Computed values

According to DFT (PBEsol), the band of the rock of CH2 bonded to C and N (mixed with the rock of CH3 bonded to C; one mode per cell) at the reacting site after the step (O)2Hf(NEtMe)2* + H2O → (O)2Hf(NEtMe)(OH)* + HNEtMe (earlier: Hf(NEtMe)4 binds at O-H and loses NEtMe as HNEtMe, then the grafted group loses NEtMe as HNEtMe to another O-H) on amorphous SiO2 with 4.1 OH per nm² (1.5 nm² cell) (remark: such values missed their lab check in r2SCAN+rVV10; one small patch, and a learned potential made the glass; the product may have lower forms) has a vibrational frequency in the harmonic approximation of 765 cm-1.
At the RPBE at r2SCAN's lattice level, the Ge(Y)-Si(Y) associate in cubic yttrium(III) oxide (charge +2, C1 symmetry, local vibrational mode: the 2nd highest of 4 found about its light atoms) (remark: its lab check passed, but had no case like this) shows a vibrational frequency in the harmonic approximation of 752 cm-1.
According to DFT (PBEsol), the band of the bend of OH bonded to two Hf (the highest in wavenumber of 4 such; one mode per cell) at the reacting site after the step O-H* + Si(nPr)Cl3 → O-Si(nPr)Cl2* + HCl on hydroxylated monoclinic HfO2(-111), with 2.3 terminal OH and 2.3 bridging OH per nm² (1.3 nm² cell) (remark: such values missed their lab check in r2SCAN+rVV10; the product may have lower forms) has a vibrational frequency in the harmonic approximation of 1101 cm-1.
At the DFT (PBEsol) level, the band of the bend of CH bonded to two C (mixed with the C-C stretch of CH bonded to two C; the 2nd highest in wavenumber of 7 such; one mode per cell) at the reacting site after the step Si-H* + CoCp2 → Si-C5H5* + CoH(C5H5) on Si(100)-(2×1)-H phase with all dimers doubly occupied as H–Si–Si–H (A_cell = 1.2 nm²) (remark: the product may have lower forms) shows a vibrational frequency in the harmonic approximation of 1272 cm-1.
According to r2SCAN+rVV10, the band of the Mo-F stretch of F bonded to Mo and Rh (mixed with the skeletal bend at Rh bonded to F and 9 Rh; the lower in wavenumber of 2 such; one mode per cell) at the reacting site after the step MoF6 → MoF5* + F* on bare rhodium (111) substrate (A_cell = 1.0 nm²) (remark: such values missed their lab check in r2SCAN+rVV10; the product may have lower forms) has a vibrational frequency in the harmonic approximation of 409 cm-1.
According to RPBE, the C(Ge)-O(i) associate in germanium-I (at the measured lattice, charge 0, Cs symmetry, local vibrational mode: the highest of 5, an asymmetric Ge-O-Ge stretch) has a vibrational wavenumber in the harmonic approximation using a cell with 64 sites and a single k point of 813 cm-1.
According to r2SCAN+rVV10, the band of the antisymmetric deformation of CH3 bonded to C (4 modes per cell) at the reacting site after the step ZnEt2 → ZnEt* + Et* on bare ruthenium (0001) substrate (A_cell = 1.0 nm²) (remark: such values missed their lab check in r2SCAN+rVV10; the product may have lower forms) has an ω_harm (intensity-weighted mean) of 1465 cm-1 and a harmonic band position after H → D exchange of 1057 cm-1.
According to rev-vdW-DF2, the band of the symmetric N-H stretch of NH2 bonded to Si (the lower in wavenumber of 2 such; one mode per cell) at the reacting site after the step N-H* + SiMe3(NMe2) → N-SiMe3* + HNMe2 on amorphous Si3N4 with 4.3 NH2/nm² and 4.3 NH/nm² (A_cell = 1.2 nm²) (remark: such values missed their lab check in r2SCAN+rVV10; one small patch, and a learned potential made the glass; the product may have lower forms) has a vibrational frequency in the harmonic approximation of 3359 cm-1.
According to r2SCAN+rVV10, the band of the O-H stretch of hydrogen-bonded OH bonded to two Zn (mixed with the O-H stretch of hydrogen-bonded OH bonded to In and Zn; one mode per cell) at the reacting site before the step O-H* + O-SiH2(NEt2)* → (O)2SiH2* + HNEt2 (earlier: SiH2(NEt2)2 binds at O-H and loses NEt2 as HNEt2) on a-InGaZnO4 (6.9 OH/nm²) (A_cell = 1.2 nm²) (remark: such values missed their lab check in r2SCAN+rVV10; one small patch, and a learned potential made the glass) has a vibrational frequency in the harmonic approximation of 3651 cm-1 and a harmonic band position after H → D exchange of 2659 cm-1.
At the PBEsol at r2SCAN's lattice level, the C(As)-Te(As) associate in zinc-blende gallium(III) arsenide (#216) (charge 0, Cs symmetry, local vibrational mode: the highest of 3, mainly a stretch of Ga-C) shows a vibrational wavenumber in the harmonic approximation using a cell with 64 sites and a single k point of 570 cm-1.
According to DFT (PBEsol), the band of the antisymmetric Ir-O stretch of O bonded to three Ir (2 modes per cell) at the reacting site after the step MoO2Cl2 → MoOCl2* + O* on bare iridium (111) substrate (A_cell = 1.0 nm²) (remark: such values missed their lab check in r2SCAN+rVV10; the product may have lower forms) has an ω_harm (intensity-weighted mean) of 365 cm-1.
According to HSE06 at r2SCAN's lattice, the B(C)-H(i) associate in 3C-carborundum (3C polytype, charge 0, C2v symmetry, local vibrational mode: the highest of 3, mainly a stretch of B-H) has a vibrational frequency in the harmonic approximation of 2594 cm-1.
According to r2SCAN+rVV10, the band of the bend of OH bonded to Al (mixed with the Al-O stretch of OH bonded to Al; 4 modes per cell) at the reacting site before the step O-H* + HfCl4 → O-HfCl3* + HCl on AlN(10-10), with one OH on each top Al and one H on each top N (0.9 nm² cell) has an ω_harm (intensity-weighted mean) of 834 cm-1 and a harmonic band position after H → D exchange of 615 cm-1.
According to RPBE at r2SCAN's lattice, the As(C)-C(i) associate in diamond (carbon) (charge -1, Cs symmetry, local vibrational mode: the highest of 5 found about its light atoms, mainly a stretch of C-C) (remark: the defect has a further local mode, which wasn't calculated) has a vibrational frequency in the harmonic approximation of 1832 cm-1.
At the HSE06 at r2SCAN's lattice level, B on Ga's site next to interstitial N in wurtzite GaN (P63mc) (charge +1, Cs symmetry, local vibrational mode: the 3rd highest of 8) shows a vibrational frequency in the harmonic approximation of 811 cm-1.
At the DFT (PBEsol) level, the band of the in-plane vibration of H bonded to three Mo (mixed with the up-and-down vibration of H bonded to three Mo; 2 modes per cell) at the reacting site before the step SiH3* → SiH2* + H* (earlier: SiH4 dissociates at its bond to H) on bare molybdenum (110) substrate (A_cell = 1.1 nm²) (remark: such values missed their lab check in r2SCAN+rVV10) shows an ω_harm (intensity-weighted mean) of 775 cm-1.
At the DFT (PBEsol) level, the band of the bend of OH bonded to two Al (the 2nd highest in wavenumber of 3 such; 2 modes per cell) at the reacting site before the step O-H* + SiPh(OMe)3 → O-SiPh(OMe)2* + MeOH on hydroxylated α-Al2O3(0001), with 15.3 bridging OH per nm² (1.4 nm² cell) (remark: such values missed their lab check in r2SCAN+rVV10; less sure, as it couples to atoms that were held) shows an ω_harm (intensity-weighted mean) of 779 cm-1.
At the DFT (r2SCAN) level, F on S's site next to O on S's site in 2H-MoS2 (P63/mmc) (2H polytype, at the measured lattice, charge 0, Cs symmetry, local vibrational mode: the highest of 4) shows a vibrational frequency in the harmonic approximation of 538 cm-1 and a harmonic LVM frequency with the defect's ¹⁶O replaced by ¹⁸O of 515 cm-1.